- polar orthorhombic Hf0.5Zr0.5O2 (space group 29) with a cation-site Ce fraction of 6.25%, (001) layer under equibiaxial strain of +1%, one Hf15Zr15Ce2O64 special quasi-random cell, domain-wall-free switching through Pbcm with oxygen displaced across the cation layers: LDA (remark: not checked against measurements) ferroelectric switching barrier 146.2 meV per formula unit, energy of the polarization-reversed state with respect to the starting state, for a fixed dopant arrangement 0.0 meV per formula unit, c-axis spontaneous polarization, half the polarization change on switching 69.0 μC/cm²
- otherwise H-covered Si0.5Ge0.5(001)-2×1, strained to the lattice of Si (−2.0%), reaction SiHCl3(g) → SiHCl2* + Cl* (dissociative adsorption) at the two atoms of one dimer (bare Si and bare Si), 2.36 nm² cell: transition-state theory on r2SCAN+rVV10 (remark: this method missed its lab check on barriers; one random arrangement of the alloy) log10 r (r in s⁻¹ per free site), from the gas phase at 1 Torr and 400 °C 1.7, log10 r (r in s⁻¹ per free site), from the gas phase at 1 Torr and 600 °C 1.6, log10 r (r in s⁻¹ per free site), from the gas phase at 1 Torr and 800 °C 1.6, log10 r (r in s⁻¹ per free site), from the gas phase at 1 Torr and 1000 °C 1.6, log10(k/s⁻¹) from the adsorbed state at 400 °C 9.9, log10(k/s⁻¹) from the adsorbed state at 600 °C 10.3
- intermetallic YZnSn (P6_3/mmc), r²SCAN geometry: LAK average Fermi velocity 5.70 ×10⁵ m/s
- β-Si3N4(0001) surface bearing 6.0 NH2 and 6.0 NH per nm², with adsorbed SiI4, adsorbed as the whole molecule, 0.67 per square nanometre: RPBE-D3//r2SCAN+rVV10 (remark: not checked against measurements) Ead (negative values indicate attraction to the surface) -0.58 eV
- rutile TiO2 (P4_2/mnm), Ga_{Ti}, charge 0, spin 1/2, about C1 symmetry, nucleus: Ti with 6 O at 1.84 to 2.14 Å, 2.14 Å from the atom with the most spin: DD-PBE0 on HSE06 geometries isotropic HFCC of titanium-47 2.46 MHz, ⁴⁷Ti anisotropic hyperfine coupling b (A∥ = a + 2b) -0.18 MHz, quadrupole coupling constant eQV_zz/h for titanium-47 -14.1 MHz, Voronoi spin population of the atom -0.022 electrons
- a 6-atom W cluster on fluorinated α-Al2O3(0001), with 15.3 bridging F per nm², lowest form found, unreacted with the surface: PBEsol (remark: the same calculation in r2SCAN+rVV10 missed its lab check; rests on an intact structure that is metastable against reacting with the surface) energy per atom to break the cluster up completely into isolated adatoms on the surface 5.20 eV, detachment energy of one atom to an isolated adatom 6.80 eV, formation energy per atom with respect to bulk metal 3.93 eV, average binding energy per atom of the supported cluster, free-atom reference (positive = bound) 5.21 eV, reaction energy for dissociation into adsorbed fragments of 4 and 2 atoms 8.42 eV, reaction energy for dissociation into adsorbed fragments of 3 and 3 atoms 8.71 eV
- cleavage of surface-bound NH into adsorbed H and N atoms on the Hf/N-terminated (100) facet of HfN: rev-vdW-DF2 (remark: the program warned about an electronic state) TS N···H distance (bond cleavage) 1.70 angstrom, abs(ν_imag) at the TS, rigid slab 1181 cm-1, q_Bader(ads) at the TS -1.47 e, change in forward activation energy on including zero-point energy -0.14 eV
- intermetallic NiAl (Pm-3m), free-standing (110) slab, 3.04 nm thick,, 15-atomic-layer slab, ordered O adsorption on the top side at a coverage of 8.6 × 10¹⁴ atoms/cm²: PBEsol on rescaled r2SCAN geometries Fermi-level DOS normalized per conductor atom 0.421 states/(eV atom)
- Zn at the (10-13)[1-210] symmetric tilt grain boundary of hcp Ru, solute coverage of one atom per 0.67 nm²: PBEsol (remark: only its sign in r2SCAN was checked against measurements) Rice-Wang change in work of separation per solute atom, solute at its most stable site on either fracture surface (negative if embrittling) -1.13 eV
- CH2 adsorbed on the clean m-ZrO2(-111) surface, adsorbed as the whole molecule, 0.75 per square nanometre: RPBE-D3//r2SCAN+rVV10 (remark: not checked against measurements) Ead (negative values indicate attraction to the surface) -2.92 eV
- gaseous Y(EtCp)3, name: tris(ethylcyclopentadienyl)yttrium: B2GP-PLYP-D3(BJ)//ωB97X-D3(BJ) (remark: not checked against measurements; more diffuse functions might bind the anion more) AEA 0.24 eV, VDE of the anion 0.20 eV
- alpha-quartz SiO2, (F_{i} + H_{i}) complex, most stable geometry for each charge state: HSE06 (remark: one charge would lose its carrier to a band; not checked against measurements) (+/0) level relative to the valence band maximum -0.04 eV, d(ET − EV)/dp, +1/0 level 142 meV/GPa, ∂(E_CBM − ε(+1/0))/∂P -37 meV/GPa
- H-adsorbed Ir(111) (θ = 5.2 H/nm², initially adsorbate-free surface), reaction 1/2 H2(g) → H(surface), 0.76 nm² slab cell: rev-vdW-DF2//r2SCAN+rVV10 (remark: r2SCAN+rVV10 missed its lab check) mean ΔE_rxn from zero up to this coverage -0.48 eV, average reaction energy from 3.9 per nm² to this coverage -0.40 eV
- Ta(110) with a terrace F density of 0.8 per nm², etch step *TaOF2 + *F → TaOF3(g) (the Ta is an adatom, and takes F from the terrace), 1.23 nm² slab cell: transition-state theory on RPBE//r2SCAN+rVV10 (remark: not checked against measurements; a higher saddle may lie on the way; its electronic state is in doubt; the products lie above the transition state) log10(k [s⁻¹]) of the activated step at 25 °C 2.7, log10(k [s⁻¹]) of the activated step at 250 °C 6.9, log10(k [s⁻¹]) of the activated step at 600 °C 9.1
- TMA adsorbed on Si(100)-(2×1) with one H on each dimer atom, adsorbed as the whole molecule, 0.85 per square nanometre: r2SCAN+rVV10 deformation energy of the substrate 0.03 eV, adsorbate deformation energy 0.05 eV, E_int between the deformed adsorbate and surface -0.59 eV, dispersion component of the adsorption energy from the nonlocal correlation functional -0.30 eV
- amorphous InGaZnO4 of low density (4.75 g/cm³), Zn atom (bonded to 3 O; 3.52 Å from the defect) at interstitial H (charge +1; as a hydroxyl; nearest metals Zn at 2.5 Å, In at 2.6 Å, Zn at 2.6 Å, In at 2.8 Å and In at 3.0 Å): HSE06 on r2SCAN geometries (remark: such values missed their lab check; a learned potential made the glass) C_Q(⁶⁷Zn) -50.3 MHz
- a-MoO3 with 4.1 OH/nm² (Mo native oxide model), reaction MoCl5 → MoCl4* + Cl*, 1.46 nm² slab cell, gas phase at 10 Pa: transition-state theory on HSE06-D3(BJ)//r2SCAN+rVV10 (remark: r2SCAN+rVV10 missed its lab check on sticking probabilities; an upper limit; from a constrained structure, not a true saddle; one patch of a glass that a learned potential made; with estimated vibrations) log10(k/s⁻¹) from the adsorbed state at 250 °C 7.3
- gaseous Rh(EtCp), name: (ethylcyclopentadienyl)rhodium: ωB97M-V//ωB97X-D3(BJ) (remark: not checked against measurements) vertical IP 6.46 eV, adiabatic ionisation energy 6.28 eV, EA (vertical) 0.44 eV, AEA 0.52 eV, VDE of the anion 0.53 eV
- LaF3 (0001), reaction La* + 3 F* + H(Me2amd)(g) → La vacancy + LaF2(Me2amd)(g) + HF(g) (Me2amd = N,N'-dimethylacetamidinate) at a top La atom (originally bonded to 9 F), 1.33 nm² slab cell: ωB97M-V//r2SCAN+rVV10 (remark: r2SCAN+rVV10 missed its lab check on which materials etch) overall reaction energy, normalized per atom removed 6.85 eV
- B27 TiSi, r²SCAN geometry, b < c < a setting: PBEsol + Boltzmann transport with a constant mean free path (remark: the same calculation in r2SCAN missed its lab check; a component's sign depends on the scattering that is assumed) ordinary RH at 295 K (H ∥ a, low-field limit, negative if electron-like) -7.78 ×10⁻¹⁰ m³/C, ordinary Hall coefficient for B ∥ b and ωcτ ≪ 1 at 295 K (RH < 0 for electrons) -19.9 ×10⁻¹⁰ m³/C, RH (ordinary, B → 0, B ∥ c, T = 295 K, negative if electron-like) 1.50 ×10⁻¹⁰ m³/C, direction-averaged initial slope dρ_H/dB of the ordinary Hall resistivity at 295 K (negative if electron-like) -8.74 ×10⁻¹⁰ m³/C
- aqueous half-reaction [CrO3F2]²⁻ + H2O + 3 H⁺ + 3 e⁻ ⇌ [CrF2(OH)3(H2O)]²⁻: ωB97M-V/SMD//B3LYP-D4 with no outer waters (remark: this method missed its lab check; the method's mean absolute error on like measurements is 0.49 V) E⁰ vs. standard hydrogen electrode 1.43 V
- the gas-phase dissociative ionization e⁻ + PHMe → PMe + H⁺ + 2 e⁻: CCSD(T)//ωB97X-D3(BJ) (remark: not checked against measurements) thermochemical reaction threshold ΔE(0 K) 16.77 eV
- reaction cyclo[C(CH2CH3)CH2CH2CHCH]* → EtCpH* + H* on Si-terminated CoSi2(111), EtCpH: 1-ethylcyclopentadiene: optB88-vdW//rev-vdW-DF2 (remark: the same calculation in rev-vdW-DF2 missed its lab check) activation energy from the adsorbed reactant 0.95 eV
- the aqueous conversion of [Co(C6H6O7)(H2O)3] (octahedral, quartet, ligand bound by 1 alcohol OH and 2 carboxyl O, protonated at carboxyl O and coordinated alcohol O) to [Co(C6H6O7)(H2O)5] (octahedral, quartet, ligand bound by 1 carboxyl O, protonated at alcohol O and carboxyl O), balanced by liquid water; ligand, in any protonation state: citrate: r2SCAN-D4/SMD//B3LYP-D4 with no outer waters (remark: not checked against measurements) standard ΔG at 25 °C 10.2 kJ mol⁻¹
- gaseous ZrI3, 10 Pa partial pressure, N2 buffer gas at 100 Pa: unimolecular rate theory on CCSD(T)//PBE0-D3(BJ) (remark: the same calculation in ωB97M-V missed its lab check on main-group rates; a ground state's spin is unsure) log10 of the upper limit to the total single-step unimolecular decomposition rate in s⁻¹ at 100 °C -36.2, log10 of the upper limit to the total single-step unimolecular decomposition rate in s⁻¹ at 200 °C -25.9, log10 of the upper limit to the total single-step unimolecular decomposition rate in s⁻¹ at 300 °C -19.3, log10 of the upper limit to the total single-step unimolecular decomposition rate in s⁻¹ at 400 °C -14.7
- free pair of neutral gallium and bromine atoms, lowest state identified, atoms colliding head-on, vs. initial relative kinetic energy: scalar-relativistic CCSD(T) (remark: not checked against measurements) minimum internuclear distance at a collision energy of 1 eV 1.723 angstrom, minimum internuclear distance at a collision energy of 3 eV 1.657 angstrom, minimum internuclear distance at a collision energy of 10 eV 1.509 angstrom, minimum internuclear distance at a collision energy of 30 eV 1.301 angstrom, minimum internuclear distance at a collision energy of 100 eV 1.033 angstrom, minimum internuclear distance at a collision energy of 300 eV 0.809 angstrom
- gas-phase dissociative ionization e⁻ + MoEtCl3 → MoCl3⁺ + C2H5 + 2 e⁻: r2SCAN-D4//ωB97X-D3(BJ) (remark: not checked against measurements) thermochemical reaction threshold ΔE(0 K) 10.97 eV
- the reaction N2O* → NO* + N* on Ni(111): harmonic transition-state theory on r2SCAN+rVV10//rev-vdW-DF2 (remark: the same calculation in rev-vdW-DF2 missed its lab check on barriers) log10 of the forward rate constant in s⁻¹ at 200 °C 6.7, log10 of the forward rate constant in s⁻¹ at 300 °C 7.9, log10 of the forward rate constant in s⁻¹ at 400 °C 8.7, log10 of the backward rate constant in site⁻¹ s⁻¹ at 300 °C and unit coverages -3.0, log10 of the reactive sticking coefficient at 300 °C -0.4
- hydroxylated monoclinic HfO2(-111), with 2.3 terminal OH and 2.3 bridging OH per nm², Zn atom (in C2H5Zn; bonded to C, and to 2 O of the surface) of the adsorbed product of the step O-H* + ZnEt2 → O-ZnEt* + C2H6, coverage 0.76 per nm²: r2SCAN+rVV10 (remark: the product may have lower forms) internuclear distance of the zinc-carbon bond 1.94 angstrom, smallest r(Zn–O) to a substrate atom 1.88 angstrom, longest Zn–O bond length to the surface 2.09 angstrom, vertical offset Δz from the highest non-H atom of the pre-adsorption surface 0.6 angstrom
- pristine rhodium (111) substrate, surface Rh atom (bonded to H and 9 Rh, and to C of the adsorbate; 0.1 Å above the adsorbate-free surface's top heavy atom) beside reacted ZnEt2 (split into C2H5Zn (on Rh) and C2H5 (on Rh)), areal coverage of 1.01 per square nanometer: PBEsol ΔSCF on r2SCAN+rVV10 geometries (remark: its lab check passed, but had no case like this; other products may be lower) Rh 3d5/2 core-level binding energy relative to EF (calibrated against one experimental peak) 306.99 eV, Rh 3d5/2 BE shift from the substrate signal -0.23 eV
- the gas-phase dissociation SnCl3(OPh)⁻ → SnCl2(OPh)⁻ + Cl: ωB97M-V//ωB97X-D3(BJ) (remark: not checked against measurements) D(0 K) 1.89 eV
- wurtzite AlN, (V_{N} + H_{i}) complex, charge 0, atom: N with 4 Al at 1.89 to 1.92 Å, 3.0 Å from the defect: r²SCAN ground-state q_Bader(N) -2.40 e, N Bader charge variation ΔQ with respect to the perfect lattice 0.00 e